First-principles data

We ran transition-state theory on r2SCAN+rVV10 (no better than guessing on published processes) on the initial uptake of RuO4 after the inhibitor trimethoxy(propyl)silane (100 Pa; a full layer wherever it stays) on bare Ru(0001) versus methylated amorphous SiO<sub>2</sub> (a model of SiOCH), with 2.8 Si-CH<sub>3</sub> and 1.4 OH per nm² (precursor partial pressure 10 Pa) (remark: this method missed its lab check on sticking probabilities; first steps on ideal surfaces, not a film's selectivity; one patch of a glass that a learned potential made; the slab may have a lower form; this approach missed its lab check on selectivity; uptake on Ru(0001) may be too high; uptake on SiOCH may be too low) and found that its log10 of the Ru(0001)/SiOCH uptake rate ratio at 150 °C is 13.2, its log10 of the Ru(0001)/SiOCH uptake rate ratio at 250 °C is 11.5 and its log10 of the Ru(0001)/SiOCH uptake rate ratio at 350 °C is 10.2.